Relaxed structures from a DFT study of an O vacancy near the interface of Al2O3 on In-terminated InP(001)

They can include metastable forms and reference structures, such as a clean host or a free molecule. Learned potentials proposed many of the starting structures, and made any amorphous part.

A reaction's end (Al58H3In56O97P48, charge +1), relaxed in r2SCAN:
262
Lattice="11.8136 0 0 0 11.8136 0 0.3338 0.4991 31.6408" pbc="T T T"
In 0.478 0.094 0.003
O 7.929 10.755 0.021
In 9.02 3.051 0.242
In 2.74 3.286 0.228
In 11.512 6.271 0.17
In 6.11 11.756 0.375
In 2.947 9.016 0.894
In 8.944 9.175 0.937
P 4.523 4.721 1.523
P 7.405 1.712 1.676
P 10.311 4.65 1.734
P 7.292 7.434 1.715
P 1.518 1.663 1.783
P 1.37 7.383 1.823
P 10.655 10.749 1.844
P 4.544 10.576 1.957
In 5.895 3.232 3.126
In 8.974 0.269 3.207
In 11.841 3.16 3.198
In 3.076 6.049 3.211
In 2.978 0.288 3.336
In 8.826 6.082 3.257
In 5.968 8.953 3.336
In 0.066 9.091 3.31
P 4.53 1.742 4.713
P 10.365 1.752 4.745
P 1.556 4.602 4.68
P 7.37 4.611 4.726
P 10.361 7.569 4.699
P 7.491 10.538 4.663
P 4.423 7.564 4.773
P 1.564 10.545 4.781
In 6.001 0.209 6.163
In 11.852 0.235 6.195
In 3.015 3.166 6.213
In 8.883 3.192 6.229
In 0.074 6.112 6.16
In 5.946 6.108 6.23
In 8.929 9.076 6.198
In 3.012 9.087 6.273
P 1.528 1.699 7.682
P 7.432 1.688 7.694
P 4.468 4.646 7.704
P 10.395 4.669 7.671
P 1.511 7.595 7.69
P 7.431 7.617 7.675
P 4.513 10.583 7.686
P 10.388 10.563 7.678
In 3.013 0.235 9.167
In 8.923 0.226 9.173
In 5.961 3.181 9.174
In 11.865 3.186 9.16
In 3 6.134 9.171
In 8.929 6.157 9.154
In 5.969 9.096 9.174
In 11.856 9.089 9.165
P 1.503 4.689 10.647
P 7.447 4.686 10.631
P 4.492 7.601 10.644
P 1.509 10.583 10.637
P 4.475 1.724 10.653
P 10.4 1.707 10.652
P 10.396 7.616 10.662
P 7.443 10.57 10.654
In 5.989 0.273 12.118
In 2.988 3.22 12.104
In 8.939 3.226 12.103
In 5.99 6.155 12.148
In 2.973 9.071 12.075
In 8.914 9.09 12.131
In 11.863 0.235 12.165
In 11.864 6.151 12.172
P 4.464 10.559 13.494
P 1.496 1.797 13.606
P 7.463 1.785 13.585
P 4.478 4.673 13.597
P 1.519 7.657 13.646
P 10.35 10.568 13.635
P 10.397 4.659 13.655
P 7.492 7.603 13.656
In 3.03 0.267 14.926
In 5.992 9.19 14.987
In 8.923 0.322 15.085
In 5.941 3.2 15.086
In 3.006 6.139 15.072
In 11.771 9.055 15.144
In 11.843 3.211 15.203
In 8.954 6.103 15.187
P 1.406 10.775 16.401
P 4.623 1.506 16.477
P 4.613 7.61 16.471
P 7.284 10.795 16.491
P 1.557 4.732 16.625
P 10.398 1.672 16.698
P 7.421 4.607 16.657
P 10.489 7.475 16.767
In 2.967 9.147 17.466
In 8.824 9.154 17.573
In 3.035 2.972 17.689
In 6.333 6.467 17.994
In 0.327 0.464 18.23
In 8.828 3.033 18.184
O 1.483 7.98 18.378
In 6.031 0.385 18.462
In 0.46 6.197 18.498
O 7.3 8.143 18.643
O 1.489 2.077 18.83
O 7.703 1.499 19.204
O 4.425 3.366 19.2
H 9.57 4.084 19.344
O 2.642 10.193 19.326
O 8.592 10.293 19.396
O 3.375 6.062 19.725
O 4.313 0.723 19.802
Al 1.28 9.03 19.757
O 5.598 10.275 19.823
Al 7.109 9.345 19.937
O 0.676 4.67 19.977
Al 4.578 4.88 20.025
O 6.078 5.853 20.024
O 11.379 9.386 19.982
O 11.488 11.849 20.163
Al 1.073 2.984 20.274
Al 10.075 10.705 20.343
Al 3.947 10.876 20.331
O 11.692 6.995 20.658
Al 4.31 2.285 20.762
Al 7.886 1.535 21
O 11.339 2.556 21.02
O 2.226 8.361 21.116
O 6.179 2.293 21.244
O 2.566 3.002 21.242
Al 3.062 6.853 21.213
O 9.457 0.546 21.378
O 7.127 8.299 21.424
Al 0.383 5.562 21.477
Al 10.917 8.369 21.504
O 4.705 4.127 21.642
Al 6.151 6.789 21.561
O 9.556 9.611 21.649
Al 11.294 0.897 21.84
O 8.443 3.17 21.801
O 3.153 10.674 22.001
Al 10.202 3.358 22.175
Al 6.618 3.815 22.224
O 2.078 5.694 22.198
O 4.511 6.992 22.216
O 7.21 12.07 22.162
O 4.173 1.248 22.371
O 1.18 0.941 22.542
O 10.849 4.971 22.479
Al 3.054 4.141 22.607
Al 2.105 9.291 22.627
O 6.822 5.597 22.718
O 9.809 7.43 22.676
Al 8.451 8.627 22.688
O 0.287 9.116 22.656
Al 5.844 1.173 22.815
Al 8.848 11.636 23
Al 2.778 12.141 22.993
O 10.731 11.544 23.321
O 10.939 2.313 23.431
O 6.302 2.843 23.728
O 1.643 3.714 23.787
Al 10.159 6.132 23.836
O 2.808 8.171 23.834
O 8.367 10.118 23.807
O 4.164 4.814 23.949
Al 1.007 2.048 23.97
Al 11.669 10.233 23.967
O 8.701 1.239 24.146
Al 3.749 6.64 24.133
O 7.595 7.817 24.101
O 1.684 10.426 24.21
H 9.098 4.802 24.303
Al 6.705 6.373 24.402
O 11.837 6.342 24.501
O 6.032 0.499 24.569
O 2.715 1.207 24.557
Al 7.207 1.786 24.841
Al 1.213 5.085 24.873
Al 10.253 1.586 25.036
O 5.193 7.126 25.019
Al 5.184 4.206 25.245
Al 2.336 9.13 25.245
Al 7.818 9.207 25.189
O 12.025 1.426 25.417
O 6.88 4.879 25.35
O 10.917 9.421 25.355
O 2.595 5.992 25.459
O 9.624 6.976 25.451
O 6.16 9.66 25.61
Al 11.445 7.645 25.778
O 10.176 3.272 25.944
Al 8.517 4.079 25.892
Al 5.93 11.328 26.028
Al 3.58 1.334 26.076
O 4.682 2.758 26.116
O 7.725 2.517 26.307
O 1.226 8.309 26.321
O 1.054 4.262 26.45
O 3.59 9.061 26.424
O 9.655 12.173 26.391
Al 5.258 8.355 26.5
O 8.6 9.492 26.75
Al 10.245 10.408 26.82
O 4.459 11.797 26.79
O 4.621 5.134 26.869
Al 0.684 0.936 27.007
Al 2.693 5.083 27.126
Al 9.442 6.519 27.149
O 6.737 7.321 27.112
Al 11.414 3.558 27.213
O 11.204 6.577 27.22
O 12.019 11.112 27.176
O 2.319 1.435 27.333
O 8.763 4.934 27.436
O 6.867 12.064 27.359
Al 8.409 1.173 27.535
Al 2.514 8.11 27.644
Al 4.864 3.542 27.847
O 11.466 1.965 28.018
Al 5.719 6.14 28.051
O 2.003 6.421 28.139
O 4.306 7.483 28.076
Al 7.687 8.654 28.134
O 3.132 3.774 28.328
O 6.011 9.423 28.297
O 10.739 9.421 28.407
O 6.303 4.46 28.513
Al 5.316 12.133 28.529
Al 0.344 6.106 28.587
O 8.93 7.357 28.56
O 4.883 2.028 28.68
O 8.786 2.538 28.755
O 11.681 4.408 28.795
O 1.911 9.486 28.808
Al 0.326 10.38 28.767
Al 8.018 4.118 28.894
O 9.159 11.976 28.941
Al 3.042 1.919 28.955
O 3.638 11.908 29.329
Al 10.465 1.309 29.375
Al 5.136 8.389 29.404
Al 10.009 8.319 29.639
O 8.344 9.382 29.66
O 6.027 6.909 29.789
O 11.513 7.098 29.809
O 11.694 11.757 29.843
Al 2.976 10.436 29.89
Al 8.028 11.063 29.929
O 6.392 11.804 29.955
O 1.712 2.157 30.129
Al 0.527 3.478 30.184
O 4.114 9.215 30.524
O 8.156 4.742 30.583
O 10.871 2.493 30.734
H 4.245 3.002 30.834
O 1.259 4.74 31.177
O 10.323 8.4 31.39
O 2.076 10.763 31.355
In 6.776 6.135 31.57

A reaction's end (Al58H3In56O97P48, charge +1), relaxed in r2SCAN:
262
Lattice="11.8136 0 0 0 11.8136 0 0.3338 0.4991 31.6408" pbc="T T T"
In 0.482 0.121 0.028
O 7.937 10.859 0.08
In 9.013 3.074 0.228
In 2.749 3.312 0.233
In 11.541 6.287 0.18
In 6.098 0.022 0.416
In 2.929 9.049 0.925
In 8.935 9.228 0.93
P 4.516 4.739 1.55
P 7.412 1.768 1.709
P 10.311 4.667 1.724
P 7.299 7.467 1.708
P 1.528 1.693 1.79
P 1.371 7.402 1.849
P 10.655 10.784 1.86
P 4.54 10.607 1.97
In 8.971 0.299 3.215
In 11.834 3.18 3.198
In 5.892 3.265 3.154
In 3.074 6.068 3.23
In 8.828 6.104 3.247
In 2.975 0.309 3.349
In 5.967 8.975 3.333
In 0.054 9.11 3.314
P 4.529 1.758 4.725
P 1.551 4.613 4.685
P 7.378 4.641 4.733
P 10.357 7.582 4.701
P 7.492 10.554 4.662
P 10.368 1.772 4.753
P 4.43 7.583 4.778
P 1.56 10.558 4.783
In 5.998 0.215 6.163
In 11.848 0.244 6.195
In 3.007 3.174 6.217
In 8.881 3.206 6.231
In 0.069 6.12 6.159
In 5.945 6.124 6.235
In 8.922 9.085 6.196
In 3.007 9.097 6.272
P 1.526 1.701 7.684
P 7.432 1.693 7.69
P 4.468 4.651 7.701
P 10.395 4.675 7.672
P 1.51 7.598 7.685
P 7.432 7.625 7.678
P 4.512 10.586 7.685
P 10.386 10.566 7.674
In 3.009 0.231 9.163
In 8.917 0.223 9.165
In 5.956 3.179 9.166
In 11.859 3.183 9.156
In 2.994 6.132 9.164
In 8.924 6.156 9.15
In 5.962 9.095 9.171
In 11.85 9.086 9.157
P 4.474 1.716 10.645
P 10.398 1.697 10.643
P 1.501 4.68 10.639
P 7.445 4.676 10.622
P 4.489 7.592 10.636
P 1.506 10.573 10.629
P 7.441 10.563 10.647
P 10.394 7.609 10.656
In 5.984 0.26 12.108
In 2.982 3.205 12.092
In 8.932 3.21 12.09
In 5.985 6.141 12.134
In 2.965 9.056 12.063
In 8.907 9.077 12.12
In 11.855 0.218 12.152
In 11.857 6.135 12.159
P 4.461 10.539 13.477
P 1.493 1.774 13.59
P 7.463 1.763 13.573
P 10.394 4.637 13.64
P 4.48 4.651 13.58
P 1.514 7.637 13.631
P 7.489 7.583 13.643
P 10.344 10.55 13.624
In 3.023 0.241 14.906
In 3.002 6.113 15.045
In 5.986 9.167 14.969
In 8.916 0.296 15.077
In 5.939 3.174 15.068
In 11.762 9.028 15.123
In 11.833 3.179 15.182
In 8.942 6.071 15.168
P 4.604 7.583 16.445
P 1.4 10.742 16.377
P 4.627 1.471 16.451
P 7.28 10.761 16.479
P 7.419 4.571 16.643
P 1.563 4.69 16.591
P 10.396 1.642 16.687
P 10.477 7.445 16.742
In 2.959 9.115 17.444
In 8.813 9.116 17.563
In 3.034 2.926 17.661
In 6.317 6.433 17.959
In 0.318 0.414 18.21
In 8.819 2.989 18.176
O 1.471 7.942 18.348
In 6.017 0.347 18.445
In 0.448 6.157 18.433
O 7.285 8.103 18.626
O 1.507 2.007 18.804
O 7.711 1.431 19.177
O 4.407 3.312 19.184
H 9.562 4.047 19.329
O 2.626 10.151 19.305
O 8.583 10.245 19.389
O 3.363 6.015 19.696
Al 1.261 8.989 19.727
O 4.295 0.678 19.779
O 5.582 10.232 19.808
O 0.697 4.599 19.901
Al 7.096 9.304 19.924
Al 4.562 4.827 20.004
O 6.056 5.809 19.98
O 11.359 9.324 19.976
O 11.5 11.771 20.145
Al 1.087 2.917 20.24
Al 10.061 10.653 20.341
Al 3.931 10.836 20.313
O 11.681 6.937 20.624
Al 4.314 2.229 20.755
Al 7.883 1.45 20.977
O 11.354 2.464 20.97
O 2.205 8.321 21.088
O 6.18 2.217 21.197
O 2.554 2.95 21.245
Al 3.056 6.821 21.173
O 9.459 0.479 21.36
Al 0.419 5.497 21.382
O 7.117 8.255 21.406
Al 6.143 6.746 21.508
Al 10.908 8.312 21.494
O 4.699 4.064 21.62
O 9.543 9.556 21.648
O 8.45 3.099 21.741
Al 11.313 0.816 21.814
O 3.133 10.639 21.979
Al 10.203 3.247 22.096
Al 6.616 3.737 22.174
O 2.072 5.659 22.161
O 4.503 6.948 22.179
O 7.22 11.994 22.164
O 4.192 1.186 22.365
O 10.891 4.859 22.36
O 1.187 0.91 22.54
Al 3.038 4.1 22.6
O 6.817 5.527 22.633
Al 2.086 9.26 22.592
O 9.799 7.361 22.655
Al 8.437 8.584 22.693
O 0.272 9.056 22.664
Al 5.865 1.113 22.826
Al 8.86 11.568 23.019
Al 2.782 12.105 22.996
O 10.751 11.495 23.272
O 10.934 2.285 23.408
Al 10.122 5.897 23.618
O 6.347 2.762 23.658
O 1.597 3.722 23.783
O 2.801 8.138 23.789
Al 0.999 2.037 23.95
O 4.139 4.784 23.927
O 8.434 10.035 23.872
Al 11.668 10.204 23.959
O 8.72 1.188 24.143
Al 3.733 6.606 24.069
O 7.564 7.771 24.073
O 1.683 10.397 24.185
Al 6.742 6.278 24.294
O 6.064 0.47 24.593
O 2.725 1.194 24.554
O 11.646 6.343 24.567
Al 7.232 1.784 24.835
Al 1.129 5.106 24.861
Al 10.242 1.624 25.045
O 5.206 7.045 24.953
H 9.093 6.68 25.208
Al 2.334 9.09 25.203
Al 5.104 4.29 25.307
O 6.819 4.848 25.33
Al 7.957 9.073 25.295
O 12.02 1.443 25.408
O 2.546 5.993 25.401
O 10.914 9.466 25.389
O 6.246 9.602 25.671
Al 8.533 4.174 25.846
O 9.31 7.477 25.817
Al 11.412 7.719 25.826
O 10.183 3.318 25.93
Al 3.609 1.321 26.073
O 4.65 2.802 26.123
Al 5.99 11.289 26.054
O 7.765 2.564 26.273
O 1.222 8.318 26.316
O 3.616 9.009 26.343
O 9.676 0.429 26.416
Al 5.263 8.266 26.359
O 1.02 4.303 26.45
O 4.497 11.785 26.79
O 4.564 5.199 26.896
O 8.579 9.657 26.886
Al 10.234 10.49 26.875
Al 0.689 0.967 26.997
Al 2.643 5.098 27.111
Al 11.393 3.591 27.22
O 11.117 6.591 27.215
O 6.697 7.398 27.197
O 12.011 11.15 27.196
O 2.334 1.423 27.325
Al 9.368 6.581 27.388
O 6.884 12.109 27.377
Al 8.414 1.238 27.54
O 8.706 4.986 27.461
Al 2.54 8.145 27.642
Al 4.82 3.577 27.862
O 11.483 2.001 28.02
Al 5.676 6.201 28.123
O 1.978 6.459 28.106
O 4.299 7.57 28.112
O 3.086 3.792 28.319
Al 7.686 8.798 28.262
O 10.779 9.421 28.426
O 6.245 4.505 28.532
Al 5.345 12.155 28.547
Al 0.323 6.145 28.575
O 6.084 9.575 28.553
O 4.861 2.05 28.665
O 8.75 2.59 28.757
O 11.67 4.447 28.797
O 8.857 7.424 28.761
O 1.943 9.523 28.789
Al 0.352 10.404 28.774
Al 7.955 4.139 28.907
Al 3.035 1.917 28.951
O 9.188 12.034 28.95
O 3.661 11.922 29.348
Al 10.515 1.321 29.385
Al 5.134 8.447 29.459
Al 10.037 8.403 29.724
O 5.966 6.928 29.848
O 11.497 7.116 29.816
O 8.451 9.503 29.773
Al 2.983 10.46 29.914
O 11.72 11.777 29.853
Al 8.048 11.175 29.982
O 6.433 11.957 29.994
O 1.716 2.177 30.131
Al 0.54 3.509 30.178
O 8.116 4.76 30.595
O 4.075 9.224 30.577
O 10.881 2.523 30.729
H 4.256 3.052 30.826
O 1.273 4.769 31.171
O 2.064 10.786 31.366
O 10.417 8.466 31.456
In 6.758 6.152 31.603

A reaction's end (Al58H3In56O97P48, charge +1), relaxed in r2SCAN:
262
Lattice="11.8136 0 0 0 11.8136 0 0.3338 0.4991 31.6408" pbc="T T T"
In 6.44 5.699 0.035
In 0.502 0.114 0.062
O 7.959 10.896 0.073
In 9.012 3.04 0.21
In 2.766 3.309 0.226
In 11.52 6.302 0.175
In 6.096 0.027 0.407
In 8.932 9.242 0.903
In 2.944 9.075 1.008
P 4.518 4.74 1.56
P 7.415 1.76 1.718
P 10.313 4.652 1.709
P 1.55 1.703 1.804
P 7.324 7.493 1.755
P 1.367 7.399 1.854
P 10.657 10.778 1.862
P 4.572 10.632 2.016
In 8.978 0.298 3.216
In 11.844 3.186 3.192
In 5.903 3.267 3.155
In 3.073 6.064 3.231
In 8.855 6.099 3.253
In 0.058 9.106 3.318
In 2.991 0.325 3.37
In 5.986 8.986 3.369
P 4.548 1.768 4.742
P 1.559 4.61 4.692
P 7.394 4.64 4.735
P 10.374 7.578 4.714
P 7.515 10.561 4.686
P 10.383 1.771 4.75
P 4.434 7.579 4.783
P 1.571 10.556 4.784
In 6.015 0.22 6.17
In 11.861 0.243 6.192
In 3.02 3.179 6.222
In 8.896 3.203 6.227
In 0.087 6.117 6.163
In 5.959 6.122 6.232
In 8.941 9.081 6.204
In 3.017 9.095 6.272
P 1.542 1.698 7.683
P 7.452 1.692 7.695
P 4.486 4.65 7.704
P 10.413 4.669 7.672
P 1.527 7.593 7.691
P 7.447 7.619 7.679
P 4.528 10.582 7.684
P 10.407 10.562 7.678
In 8.945 6.152 9.143
In 3.028 0.23 9.155
In 8.937 0.217 9.162
In 5.973 3.176 9.163
In 11.876 3.177 9.151
In 3.014 6.129 9.163
In 5.979 9.092 9.165
In 11.865 9.078 9.157
P 4.496 1.708 10.642
P 10.42 1.687 10.64
P 1.521 4.673 10.636
P 7.471 4.669 10.614
P 4.512 7.586 10.632
P 1.53 10.563 10.618
P 7.461 10.556 10.644
P 10.407 7.604 10.658
In 11.876 0.198 12.135
In 6.007 0.253 12.101
In 3.003 3.197 12.082
In 8.951 3.199 12.079
In 6.019 6.138 12.117
In 11.876 6.129 12.149
In 2.992 9.054 12.05
In 8.916 9.068 12.123
P 4.496 10.522 13.472
P 1.526 1.74 13.569
P 7.49 1.75 13.568
P 4.521 4.641 13.556
P 10.411 4.627 13.627
P 1.532 7.64 13.614
P 10.36 10.545 13.618
P 7.494 7.581 13.653
In 3.05 12.022 14.897
In 3.072 6.148 14.989
In 6 9.166 15
In 8.94 0.289 15.08
In 11.835 3.123 15.13
In 5.967 3.163 15.054
In 8.949 6.053 15.149
In 11.781 9.03 15.109
P 4.679 1.428 16.432
P 1.66 4.613 16.448
P 1.428 10.727 16.379
P 4.582 7.613 16.481
P 7.324 10.748 16.499
P 7.428 4.567 16.635
P 10.431 1.623 16.685
P 10.495 7.424 16.717
In 2.913 9.103 17.549
In 3.089 2.885 17.619
In 8.855 9.105 17.603
In 6.321 6.439 17.939
In 0.391 0.405 18.214
In 8.846 2.983 18.153
In 0.542 6.054 18.186
O 1.435 7.879 18.398
In 6.031 0.333 18.467
O 7.285 8.112 18.616
O 1.486 2.099 18.75
O 7.771 1.404 19.16
O 4.424 3.321 19.153
H 9.582 4.071 19.283
O 2.507 10.12 19.367
O 8.562 10.251 19.424
O 3.396 6.035 19.687
O 4.255 0.669 19.762
O 5.522 10.213 19.782
O 0.672 4.746 19.861
Al 1.135 8.787 19.861
Al 7.057 9.318 19.904
Al 4.583 4.833 19.983
O 6.081 5.808 19.96
O 11.257 9.392 19.988
O 11.497 11.857 20.133
Al 1.084 3.042 20.171
Al 3.86 10.822 20.305
Al 10.042 10.752 20.333
Al 4.323 2.242 20.72
O 11.87 7.197 20.777
O 11.365 2.593 20.92
Al 7.92 1.455 20.962
O 6.206 2.193 21.131
O 2.535 2.986 21.195
Al 3.11 6.841 21.173
O 2.314 8.366 21.157
O 9.519 0.522 21.397
Al 0.451 5.636 21.369
O 7.127 8.269 21.382
Al 6.178 6.732 21.496
O 4.711 4.04 21.585
Al 10.893 8.489 21.568
O 8.468 3.123 21.7
Al 11.326 0.963 21.763
O 9.51 9.785 21.77
O 3.147 10.689 22.026
Al 10.21 3.357 22.074
Al 6.627 3.702 22.13
O 2.116 5.676 22.148
O 7.22 11.92 22.052
O 4.549 6.926 22.178
O 4.203 1.248 22.333
O 10.892 4.989 22.327
O 1.165 0.915 22.545
Al 3.036 4.092 22.578
O 6.848 5.478 22.583
O 9.793 7.494 22.607
Al 8.374 8.63 22.704
O 0.297 9.24 22.662
Al 2.135 9.3 22.663
Al 5.887 1.067 22.763
Al 8.842 11.423 22.943
Al 2.804 0.373 22.967
O 10.909 2.274 23.319
O 6.388 2.698 23.583
Al 10.179 6.1 23.597
O 10.721 11.568 23.562
O 1.56 3.746 23.741
O 2.822 8.112 23.822
O 4.141 4.732 23.906
O 8.399 9.984 23.929
O 8.659 1.087 24.034
Al 0.995 2.07 23.951
Al 3.719 6.548 24.032
O 7.561 7.699 24.019
Al 11.734 10.244 24.083
H 8.985 5.178 24.169
Al 6.797 6.189 24.242
O 1.73 10.338 24.326
O 6.05 0.412 24.532
O 2.71 1.244 24.53
O 11.648 6.373 24.575
Al 10.274 1.165 24.776
Al 7.23 1.719 24.768
Al 1.097 5.099 24.865
O 5.238 6.914 24.88
O 6.854 4.783 25.316
Al 8.095 8.909 25.332
Al 2.331 8.964 25.298
O 11.967 1.474 25.378
Al 5.07 4.345 25.353
O 2.538 5.953 25.376
O 10.91 9.468 25.433
O 6.296 9.534 25.611
O 9.353 7.454 25.741
Al 11.302 7.704 25.901
O 10.109 3.65 25.979
Al 6.016 11.221 26.007
Al 3.622 1.313 26.055
O 4.639 2.82 26.119
Al 8.405 4.048 26.097
O 7.722 2.438 26.241
Al 5.33 8.189 26.169
O 1.014 4.246 26.427
O 1.178 8.269 26.41
O 3.654 8.745 26.414
O 9.648 12.176 26.361
O 4.498 11.735 26.714
O 4.517 5.21 26.921
O 8.546 9.638 26.925
Al 10.202 10.457 26.898
Al 0.659 0.978 26.96
Al 2.594 5.037 27.111
Al 11.344 3.617 27.205
O 11.039 6.492 27.228
O 6.539 7.39 27.242
O 12.001 11.158 27.195
O 2.317 1.387 27.286
Al 9.269 6.597 27.287
O 6.883 12.026 27.367
Al 8.382 1.22 27.538
O 8.461 5.067 27.544
Al 2.54 8.033 27.768
Al 4.771 3.563 27.895
O 11.425 1.99 27.978
O 1.903 6.363 28.1
O 3.04 3.737 28.321
Al 5.541 6.248 28.262
Al 7.625 8.814 28.297
O 10.782 9.409 28.418
O 4.136 7.455 28.503
Al 5.347 12.082 28.52
O 4.835 1.99 28.612
Al 12.065 6.098 28.578
O 6.026 9.609 28.602
O 8.485 2.625 28.71
O 6.075 4.547 28.69
O 8.826 7.455 28.701
Al 0.384 10.358 28.741
O 11.653 4.4 28.814
O 1.955 9.478 28.848
Al 3.016 1.85 28.924
O 9.217 12.079 28.948
Al 7.801 4.185 28.998
O 3.645 11.874 29.314
Al 10.636 1.218 29.394
Al 5.128 8.478 29.568
Al 10.007 8.388 29.693
O 11.475 7.106 29.814
O 8.446 9.532 29.776
O 6.104 7.035 29.921
O 11.781 11.707 29.861
Al 2.982 10.443 29.972
Al 8.059 11.21 29.975
O 6.438 11.974 29.99
O 1.699 2.119 30.114
Al 0.55 3.477 30.176
O 10.881 2.47 30.708
O 8.079 4.773 30.671
O 4.118 9.292 30.701
H 4.256 3.014 30.826
O 1.277 4.726 31.182
O 10.383 8.452 31.436
O 2.091 10.804 31.431
